First-principles data

formula	system	functional	remark	result
amorphous Al2O3 with 7.2 OH per nm²	band of the bend of OH bonded to two Al (the 3rd highest in wavenumber of 6 such; one mode per cell), 1.1 nm² cell	rev-vdW-DF2	such values missed their lab check in r2SCAN+rVV10; one small patch, and a learned potential made the glass	harmonic vibrational wavenumber ν̃ 973 cm^-1
m-hafnium(IV) oxide	(In_Hf + H_i) complex, charge 0, C1 symmetry, local vibrational mode: the highest of 2, mainly a stretch of O-H	HSE06 at r²SCAN's lattice	-	ω_harm 3642 cm^-1